Computed values

With r2SCAN with HSE06 band edges, we obtain for an O vacancy defect (VO) in Tb<sub>2</sub>Ti<sub>2</sub>O<sub>5</sub>S<sub>2</sub> (I4/mmm, no. 139) (site 8g at 0 0.5 0.1, in the growth that favours it most) (remark: further charges may be stable) a formation energy E<sub>f</sub> of the defect with charge +2 for a Fermi level at the top of the valence band of -1.47 eV and a formation energy E<sub>f</sub> of the defect with charge 0 for a Fermi level at the top of the valence band of 1.54 eV. With DFT (r2SCAN), we obtain for the (100) surface of Co3Al2Si (P4/mmm) (ending in half a plane of Al2Si over 3 Co) a mean in-plane tensile surface stress of 2.8 N/m. With r2SCAN+rVV10 with HSE06 band edges, we obtain for a Cd vacancy defect (VCd) in HgCd<sub>3</sub>Cl<sub>8</sub> (R-3m, no. 166) (in equilibrium with the phases into which the crystal would decompose) a formation energy E<sub>f</sub> of the defect with charge +2 for a Fermi level at the top of the valence band of 2.79 eV, a formation energy E<sub>f</sub> of the defect with charge +1 for a Fermi level at the top of the valence band of 2.69 eV, a formation energy E<sub>f</sub> of the defect with charge 0 for a Fermi level at the top of the valence band of 3.21 eV, a formation energy E<sub>f</sub> of the defect with charge -1 for a Fermi level at the top of the valence band of 4.05 eV and a formation energy E<sub>f</sub> of the defect with charge -2 for a Fermi level at the top of the valence band of 5.95 eV. With r2SCAN+U, we obtain for SrV<sub>13</sub>O<sub>18</sub> (P1, no. 1) a V/N of 11 Å3/atom. Calculations on a neutral In vacancy defect (VIn) in fluorite-type PtIn<sub>2</sub> (In-rich) with DFT (r2SCAN) yield a formation energy without structural relaxation of 2.15 eV and a ΔM<sub>tot</sub> of 0.0 μ_B. With DFT (r2SCAN), we obtain for LaErS<sub>3</sub> (1 0 -3) (P2<sub>1</sub>/m, no. 11) (S-terminated, with Er, ErS, LaS and S beneath, from the bulk band edges) (remark: 4f levels left out) an electron affinity (EA) of 4.5 eV. Calculations on a dilute Mn impurity in CoFe<sub>2</sub>Se<sub>4</sub> (C2/m, no. 12) with DFT (r2SCAN) (remark: it replaces Fe; with a chemical potential of -0.56 eV for the replaced atom) yield a ΔH<sub>sol</sub> (elemental solute reference) of -1.46 eV. With r2SCAN+rVV10 with HSE06 band edges, we obtain for N on Se's site in Ba4SeS3 (Cmmm) a number of unpaired electrons (q = +1) of 2, a number of unpaired electrons (q = 0) of 1 and a number of unpaired electrons (q = -1) of 0.00.